According to DFT (r2SCAN), the (011) surface of Bi8SiF6 (space group P1) has a surface energy per unit area of 0.1 J/m^2.